Simulation summary

The complex formed by Al on a lattice site and a vacancy in elemental silicon-I (N↑ − N↓ equivalent to 1 μB at q = 0 and 2 μB at q = -1) was studied in HISS (remark: the spin is unsure; such values missed their lab check), where its Franck–Condon relaxation energy in charge state 0 after a vertical transition from charge state -1 equals 0.18 eV, its Huang–Rhys factor for lattice relaxation after the charge-state change -1 → 0, evaluated in charge state 0 equals 14, its effective phonon energy at charge 0, 0/-1 configuration coordinate equals 13 meV, its Franck–Condon relaxation energy in charge state -1 after a vertical transition from charge state 0 equals 0.21 eV, its Huang–Rhys factor for lattice relaxation after the charge-state change 0 → -1, evaluated in charge state -1 equals 17 and its effective phonon energy at charge -1, 0/-1 configuration coordinate equals 12 meV.

Bi on Si's site in β-Si3N4 (space group P63/m) (net spin 1 μB at charge 0 and 0 μB at charge -1, in a metastable form at charge -1) was studied in r2SCAN meta-GGA (remark: one charge is never the lowest (negative U); such values missed their lab check), where its Franck–Condon relaxation energy in charge state 0 after a vertical transition from charge state -1 equals 0.68 eV and its Franck–Condon relaxation energy in charge state -1 after a vertical transition from charge state 0 equals 1.87 eV.

The O self-interstitial in alpha-aluminum(III) oxide (N↑ − N↓ equivalent to 0 μB at q = 0 and 1 μB at q = -1) was studied in DD-r2SCAN (remark: a lower electronic state was found; one charge is never the lowest (negative U); such values missed their lab check), where its Franck–Condon relaxation energy in charge state 0 after a vertical transition from charge state -1 equals 3.42 eV, its Huang–Rhys factor for lattice relaxation after the charge-state change -1 → 0, evaluated in charge state 0 equals 52, its effective phonon energy at charge 0, 0/-1 configuration coordinate equals 62 meV, its effective phonon energy at charge -1, 0/-1 configuration coordinate equals 66 meV and its PL FWHM (0 K, hole capture, initial charge -1) equals 0.91 eV.

Fe on Si's site in α-quartz SiO2 (space group P3221) (net spin 5 μB at charge -1 and 4 μB at charge -2) was studied in HSE06 hybrid DFT (remark: such values missed their lab check), where its Franck–Condon relaxation energy in charge state -1 after a vertical transition from charge state -2 equals 1.22 eV, its Huang–Rhys factor for lattice relaxation after the charge-state change -2 → -1, evaluated in charge state -1 equals 25, its effective phonon energy at charge -1, -1/-2 configuration coordinate equals 40 meV, its Franck–Condon relaxation energy in charge state -2 after a vertical transition from charge state -1 equals 1.16 eV, its Huang–Rhys factor for lattice relaxation after the charge-state change -1 → -2, evaluated in charge state -2 equals 26 and its effective phonon energy at charge -2, -1/-2 configuration coordinate equals 36 meV.

The complex formed by H at an interstitial site and the O self-interstitial in indium gallium zinc oxide (space group P2/m) (ordered cations, spin moment of 1 μB in the 0 charge state and 0 μB in the -1 charge state) was studied in HSE06 hybrid DFT (remark: one charge is never the lowest (negative U); such values missed their lab check), where its Franck–Condon relaxation energy in charge state 0 after a vertical transition from charge state -1 equals 0.97 eV, its Huang–Rhys factor for lattice relaxation after the charge-state change -1 → 0, evaluated in charge state 0 equals 43, its effective phonon energy at charge 0, 0/-1 configuration coordinate equals 18 meV, its Franck–Condon relaxation energy in charge state -1 after a vertical transition from charge state 0 equals 1.67 eV, its Huang–Rhys factor for lattice relaxation after the charge-state change 0 → -1, evaluated in charge state -1 equals 53 and its effective phonon energy at charge -1, 0/-1 configuration coordinate equals 28 meV.

Fe at an interstitial site in 4H-carborundum (N↑ − N↓ equivalent to 1 μB at q = -1 and 0 μB at q = -2) was studied in HSE06 hybrid DFT (remark: such values missed their lab check), where its Franck–Condon relaxation energy in charge state -1 after a vertical transition from charge state -2 equals 0.34 eV, its Huang–Rhys factor for lattice relaxation after the charge-state change -2 → -1, evaluated in charge state -1 equals 5.0, its effective phonon energy at charge -1, -1/-2 configuration coordinate equals 59 meV, its Franck–Condon relaxation energy in charge state -2 after a vertical transition from charge state -1 equals 0.32 eV, its Huang–Rhys factor for lattice relaxation after the charge-state change -1 → -2, evaluated in charge state -2 equals 4.6 and its effective phonon energy at charge -2, -1/-2 configuration coordinate equals 59 meV.

Within HSE06 hybrid DFT, the complex formed by a Ge atom occupying a Ga lattice site and H at an interstitial site in wurtzite gallium mononitride (space group P6_3mc) (total magnetic moment 0 μB for q = +2 and 1 μB for q = +1, metastable configuration at q = +2) (remark: one charge is never the lowest (negative U); the pair isn't bound at some charges; from an extrapolated curve; such values missed their lab check) is found to have a Franck–Condon relaxation energy in charge state +1 after a vertical transition from charge state +2 of 1.75 eV and a Huang–Rhys factor for lattice relaxation after the charge-state change +2 → +1, evaluated in charge state +1 of 57.

An O vacancy defect in sinoite (disilicon dinitride oxide) (N↑ − N↓ equivalent to 1 μB at q = -1 and 0 μB at q = -2) was studied in HISS (remark: a lower electronic state was found; such values missed their lab check), where its Franck–Condon relaxation energy in charge state -1 after a vertical transition from charge state -2 equals 1.83 eV, its Huang–Rhys factor for lattice relaxation after the charge-state change -2 → -1, evaluated in charge state -1 equals 35, its effective phonon energy at charge -1, -1/-2 configuration coordinate equals 47 meV, its Franck–Condon relaxation energy in charge state -2 after a vertical transition from charge state -1 equals 1.18 eV, its Huang–Rhys factor for lattice relaxation after the charge-state change -1 → -2, evaluated in charge state -2 equals 22 and its effective phonon energy at charge -2, -1/-2 configuration coordinate equals 46 meV.

Hg on a lattice site in diamond-cubic germanium (space group Fd-3m) (N↑ − N↓ equivalent to 1 μB at q = -1 and 0 μB at q = -2) was studied in HISS (remark: such values missed their lab check), where its Franck–Condon relaxation energy in charge state -1 after a vertical transition from charge state -2 equals 0.07 eV, its Huang–Rhys factor for lattice relaxation after the charge-state change -2 → -1, evaluated in charge state -1 equals 5.1, its effective phonon energy at charge -1, -1/-2 configuration coordinate equals 13 meV, its Franck–Condon relaxation energy in charge state -2 after a vertical transition from charge state -1 equals 0.09 eV, its Huang–Rhys factor for lattice relaxation after the charge-state change -1 → -2, evaluated in charge state -2 equals 6.3 and its effective phonon energy at charge -2, -1/-2 configuration coordinate equals 15 meV.

Within HSE06 hybrid DFT, Li on Ga's site in β-Ga2O3 (space group C2/m) (on the Ga site with 4 O neighbours at a mean 1.84 Å, net spin 2 μB at charge 0 and 1 μB at charge -1) (remark: such values missed their lab check) is found to have a Franck–Condon relaxation energy in charge state 0 after a vertical transition from charge state -1 of 1.04 eV, a Huang–Rhys factor for lattice relaxation after the charge-state change -1 → 0, evaluated in charge state 0 of 24, an effective phonon energy at charge 0, 0/-1 configuration coordinate of 36 meV, a Franck–Condon relaxation energy in charge state -1 after a vertical transition from charge state 0 of 1.20 eV, a Huang–Rhys factor for lattice relaxation after the charge-state change 0 → -1, evaluated in charge state -1 of 26 and an effective phonon energy at charge -1, 0/-1 configuration coordinate of 41 meV.

Within HISS, a Lu atom occupying a Hf lattice site in ferroelectric orthorhombic hafnium(IV) oxide (N↑ − N↓ equivalent to 2 μB at q = +1 and 1 μB at q = 0) (remark: the same atoms are lower as another defect; such values missed their lab check) is found to have a Franck–Condon relaxation energy in charge state +1 after a vertical transition from charge state 0 of 1.18 eV, a Huang–Rhys factor for lattice relaxation after the charge-state change 0 → +1, evaluated in charge state +1 of 37, an effective phonon energy at charge +1, +1/0 configuration coordinate of 26 meV, a Franck–Condon relaxation energy in charge state 0 after a vertical transition from charge state +1 of 1.42 eV, a Huang–Rhys factor for lattice relaxation after the charge-state change +1 → 0, evaluated in charge state 0 of 43 and an effective phonon energy at charge 0, +1/0 configuration coordinate of 28 meV.

Within HSE06 hybrid DFT, H at an interstitial site in hafnium(IV) silicate (space group I4_1/amd) (N↑ − N↓ equivalent to 0 μB at q = +1 and 1 μB at q = 0) (remark: one charge is never the lowest (negative U); from an extrapolated curve; such values missed their lab check) is found to have a Franck–Condon relaxation energy in charge state 0 after a vertical transition from charge state +1 of 3.41 eV.

A W atom occupying a Hf lattice site in ordered Hf0.5Zr0.5O2 (space group Pc) (N↑ − N↓ equivalent to 2 μB at q = -2 and 1 μB at q = -3) was studied in r2SCAN meta-GGA (remark: one charge is never the lowest (negative U); from an extrapolated curve; such values missed their lab check), where its Franck–Condon relaxation energy in charge state -3 after a vertical transition from charge state -2 equals 1.15 eV and its Huang–Rhys factor for lattice relaxation after the charge-state change -2 → -3, evaluated in charge state -3 equals 57.

A N-on-Al antisite in wurtzite aluminium nitride (N↑ − N↓ equivalent to 0 μB at q = +2 and 1 μB at q = +1) was studied in r2SCAN meta-GGA (remark: such values missed their lab check), where its Franck–Condon relaxation energy in charge state +2 after a vertical transition from charge state +1 equals 0.73 eV, its Huang–Rhys factor for lattice relaxation after the charge-state change +1 → +2, evaluated in charge state +2 equals 13, its effective phonon energy at charge +2, +2/+1 configuration coordinate equals 49 meV, its Franck–Condon relaxation energy in charge state +1 after a vertical transition from charge state +2 equals 2.27 eV, its Huang–Rhys factor for lattice relaxation after the charge-state change +2 → +1, evaluated in charge state +1 equals 51 and its effective phonon energy at charge +1, +2/+1 configuration coordinate equals 42 meV.

A Re atom occupying a Zr lattice site in monoclinic zirconium(IV) oxide (space group P2_1/c) (N↑ − N↓ equivalent to 1 μB at q = -2 and 0 μB at q = -3) was studied in HSE06 hybrid DFT (remark: one charge is never the lowest (negative U); the spin is unsure; such values missed their lab check), where its Franck–Condon relaxation energy in charge state -2 after a vertical transition from charge state -3 equals 1.01 eV and its Franck–Condon relaxation energy in charge state -3 after a vertical transition from charge state -2 equals 1.06 eV.

Within DD-r2SCAN, a Sc atom occupying an In lattice site in bixbyite diindium trioxide (space group Ia-3) (In site surrounded by 6 O atoms averaging 2.19 Å away, m_tot(q = +1) = 1 μB, m_tot(q = 0) = 0 μB) (remark: from an extrapolated curve; such values missed their lab check) is found to have a Franck–Condon relaxation energy in charge state +1 after a vertical transition from charge state 0 of 0.87 eV and a Huang–Rhys factor for lattice relaxation after the charge-state change 0 → +1, evaluated in charge state +1 of 27.

Within r2SCAN meta-GGA, an Ir atom occupying a Ga lattice site in CuAu-type In0.5Ga0.5As (N↑ − N↓ equivalent to 0 μB at q = +2 and 1 μB at q = +1) (remark: one charge would lose its carrier to a band; such values missed their lab check) is found to have a Franck–Condon relaxation energy in charge state +2 after a vertical transition from charge state +1 of 0.11 eV, a Huang–Rhys factor for lattice relaxation after the charge-state change +1 → +2, evaluated in charge state +2 of 9.4, an effective phonon energy at charge +2, +2/+1 configuration coordinate of 11 meV, a Franck–Condon relaxation energy in charge state +1 after a vertical transition from charge state +2 of 0.12 eV, a Huang–Rhys factor for lattice relaxation after the charge-state change +2 → +1, evaluated in charge state +1 of 9.6 and an effective phonon energy at charge +1, +2/+1 configuration coordinate of 11 meV.

A Ge vacancy defect in zinc-blende Si0.5Ge0.5 (ordered-alloy cell, N↑ − N↓ equivalent to 1 μB with defect charge -1 and 2 μB with defect charge -2) was studied in DD-r2SCAN (remark: the same atoms are lower as another defect; the spin is unsure; such values missed their lab check), where its Franck–Condon relaxation energy in charge state -1 after a vertical transition from charge state -2 equals 0.16 eV, its Huang–Rhys factor for lattice relaxation after the charge-state change -2 → -1, evaluated in charge state -1 equals 12, its effective phonon energy at charge -1, -1/-2 configuration coordinate equals 13 meV, its Franck–Condon relaxation energy in charge state -2 after a vertical transition from charge state -1 equals 0.17 eV, its Huang–Rhys factor for lattice relaxation after the charge-state change -1 → -2, evaluated in charge state -2 equals 15 and its effective phonon energy at charge -2, -1/-2 configuration coordinate equals 11 meV.